When trigonal MnMg₄S₅ in P3m1, trigonal is calculated with SevenNet-l3i5 (machine-learned potential), the formation energy per atom is -1.25 eV per atom.

We ran PBE+D3(BJ) on tetragonal In₂SbBi in P4mm, tetragonal and found that its formation energy per atom is 0.00 eV per atom.

When rhombohedral GeSi₄C₅ in R3m, rhombohedral is calculated with PET-MAD-S 1.6 (machine-learned potential), the formation energy per atom is -0.20 eV per atom.

When monoclinic Y₃Sc₂InN₆ in Pm, monoclinic is calculated with DFT-PBE (remark: doubtful: it includes the strain energy of another functional's geometry), the formation energy per atom is -1.61 eV per atom.

We ran DFT-PBEsol on rhombohedral BaSrNBr in R3m, rhombohedral and found that its formation energy per atom is -1.36 eV per atom.

When monoclinic Ga₂Al₂P₃Sb in Pm, monoclinic is calculated with DFT (LDA), the formation energy per atom is -0.41 eV per atom.

When ZrNb3O8 in Pmm2 is calculated with MACE-MPA-0 (machine-learned potential), the formation energy per atom is -2.67 eV per atom.

We ran DFT (LDA) on monoclinic InGaN₂ in Cm, monoclinic and found that its formation energy per atom is -0.59 eV per atom.

When cubic AlCu in Pm-3m, cubic is calculated with DFT (LDA), the formation energy per atom is -0.17 eV per atom. Measurements on AlCu (C2/m) find a formation enthalpy of -9.8 kcal/mol (298 K).

We ran DFT-PBE on tetragonal Cu₂ZnZrS₄ in I-4, tetragonal and found that its formation energy per atom is -0.80 eV per atom.

We ran PET-OMAD-S+D3(BJ) (machine-learned potential) on AlGa3B4N4As4 in P-6m2 and found that its formation energy per atom is 0.10 eV per atom.

When tetragonal Cr₃MoO₁₂ in I4mm, tetragonal is calculated with DFT (LDA), the formation energy per atom is -1.86 eV per atom.

When monoclinic In₂Al₃BN₆ in Cm, monoclinic is calculated with PET-MAD-S 1.6 (machine-learned potential), the formation energy per atom is -0.79 eV per atom.

We ran DFT (LDA) on rhombohedral ScAl₅N₆ in R32, rhombohedral and found that its formation energy per atom is -1.89 eV per atom.

When monoclinic La₃Al₃N₂O₆ in Cm, monoclinic is calculated with DFT-PBEsol, the formation energy per atom is -2.65 eV per atom.

When hexagonal In₂SeS in P-6m2, hexagonal is calculated with PET-OMat-S+D3(BJ) (machine-learned potential), the formation energy per atom is -0.54 eV per atom.